{"formula": "alpha-WO3", "sg": "P4/ncc", "case": "substitutional Mg impurity at the W site (MgW), 1/8 substitution", "xc": "r²SCAN+rVV10", "remark": "doubtful: the cells may differ in a second way, such as a distortion that only some of them made, so their differences needn't come from the stated change", "ΔE_sub [eV]": 8.24}
{"formula": "InPt4", "sg": "C2/c", "xc": "DFT-r2SCAN", "cell length a [Å]": 6.965, "unit-cell edge length b [Å]": 14.01, "c-axis length [Å]": 4.178}
{"formula": "(10-11) CuNi surface", "sg": "R-3m", "case": "6.4 Å thick layer", "xc": "DFT-PBEsol", "theoretical band gap Eg [eV]": 0.00}
{"formula": "Pb3CdSSe3", "sg": "Cm", "xc": "SevenNet-0 (machine-learned potential)", "remark": "without LO-TO splitting", "highest-frequency Γ mode without LO–TO splitting [cm-1]": 184}
{"formula": "(10-10) SnTiZr surface", "sg": "P-62m", "case": "12.9 Å thick layer", "xc": "DFT-r2SCAN", "E_surf [J m⁻²]": 2.00}
{"formula": "YRuSn2", "case": "(001) film, about 11 Å thick (on the ordered crystal's own axes), with Pb for the outermost Sn", "xc": "WC", "electronic DOS in a window of about ±0.2 eV centered on the Fermi energy [states/eV per atom]": 0.628}
{"formula": "(100) WHfBaN4 surface", "sg": "P2_1/m", "case": "10.8 Å thick layer", "xc": "DFT (LDA)", "remark": "doubtful: it includes the strain energy of another functional's geometry", "E_surf [J m⁻²]": 1.16}
{"formula": "MAX-phase GaTi2C", "case": "substitutional Cu impurity at the Ti site (CuTi), 1/16 substitution", "xc": "DFT-r2SCAN", "cell length a [Å]": 3.063, "c-axis length [Å]": 13.33, "average bond length at the dopant site (3 nearest neighbors) [Å]": 2.168, "per-atom volume change ΔV/V0 [%]": -0.560}
{"formula": "Cd2SSe", "sg": "I212121", "case": "neutral Se vacancy (site 1 of 2), 32-atom cell", "xc": "r²SCAN+rVV10", "theoretical largest eigenvalue gap in the neighborhood of the Fermi level [eV]": 1.280, "theoretical energy gap between occupied and unoccupied states [eV]": 1.280}
{"formula": "PdIn2", "case": "(111) film, about 7 Å thick, with Cd for the outermost In", "xc": "DFT-HSE06", "theoretical band gap Eg [eV]": 0.00}
{"formula": "ordered Hf0.5Zr0.5STe", "sg": "P2/m", "case": "isolated sheet, 1-layer", "xc": "rVV10", "E_f [eV/atom]": -1.12}
{"formula": "PtGeS2Se", "sg": "C2/m", "case": "neutral S on the Ge site (SGe), 30-atom supercell", "xc": "v2-sregTM", "theoretical largest eigenvalue gap in the neighborhood of the Fermi level [eV]": 0.567, "theoretical energy gap between occupied and unoccupied states [eV]": 0.567}
{"formula": "Sn3TiS8", "sg": "P3m1", "case": "substitutional Sb impurity at the S site (SbS) (site 7 of 8), 1/24 substitution", "xc": "rVV10", "ΔE_sub [eV]": 1.99}
{"formula": "HfBa6O8", "sg": "Fm-3m", "case": "neutral Ba interstitial (Ba(i)), 30-atom host supercell, chemical potentials taken from the elemental phases", "xc": "MS1", "remark": "doubtful: it includes the strain energy of another functional's geometry", "formation energy [eV]": 1.64}
{"formula": "TaVCSe2", "case": "isolated sheet", "xc": "DFT-r2SCAN", "electronic DOS in a window of about ±0.4 eV centered on the Fermi energy [states/eV per atom]": 0.274}
{"formula": "ZrHf3CN2", "sg": "R3m", "xc": "DFT-PBEsol", "electronic DOS in a window of about ±0.2 eV centered on the Fermi energy [states/eV per atom]": 0.556}